Computed values

Q: What does HSE06 give for the SrRuNiSi₂(100) surface [#119] (6.0 Å thick film) (remark: doubtful: it includes the strain energy of another functional's geometry)?
A: The surface energy γ is 1.5 J/m².

Task: estimate the r²SCAN result for the (110) surface of SrCaAg [C2/m] (16.1 Å film).
Answer: surface energy γ 0.6 J/m²

Q: What does HSE06 give for the Ti₃NbFe₂(110) surface [#123] (4.1 Å thick film) (remark: doubtful: it includes the strain energy of another functional's geometry)?
A: The surface energy γ is 2.6 J/m².

Task: estimate the r2SCAN+rVV10 result for the Co₄NiCu₂(112̄0) surface [#160] (6.1 Å thick film) (remark: doubtful: it includes the strain energy of another functional's geometry).
Answer: surface energy γ 2.6 J/m²

Task: estimate the PBEsol result for the MgLaPd₂(112̄0) surface [#166] (9.0 Å thick film).
Answer: surface energy γ 1.2 J/m²

Q: What does vdW-DF-C09 give for the MgRhPdZn(110) surface [#216] (4.3 Å thick film) (remark: doubtful: it includes the strain energy of another functional's geometry)?
A: The surface energy γ is 1.9 J/m².

Task: estimate the HSE06 result for the NaPoSe₂(101) surface [#141] (5.3 Å thick film) (remark: doubtful: it includes the strain energy of another functional's geometry).
Answer: surface energy γ 0.3 J/m²

Task: estimate the r²SCAN result for the CoAg₂Al₂(100) surface [#107] (11.8 Å thick film).
Answer: surface energy γ 1.4 J/m²